Calculated properties

We ran LAK on r2SCAN geometries on a Zn atom (bonded to 5 O; 2.62 Å from the defect) at interstitial H (charge -1; as H on metal; nearest metals Zn at 1.6 Å, Zn at 2.0 Å, Zn at 2.6 Å, Ga at 3.1 Å and Ga at 3.2 Å) in low-density a-InGaZnO4 (ρ = 5.53 g/cm³) (remark: such values missed their lab check; a learned potential made the glass; usually not the lowest form at this charge) and found that its ⁶⁷Zn quadrupolar coupling constant C_Q is -25.8 MHz.